rhombohedral Nb2MoB6 [#166]
functional: DFT (PBEsol)
bulk modulus: 305 GPa

Mg2Si [Fm-3m], -2.4% biaxial strain in the (001) plane
functional: DFT (PBEsol)
bulk modulus: 65 GPa
observed: unstrained Mg2Si (Fm-3m): bulk modulus = 57 GPa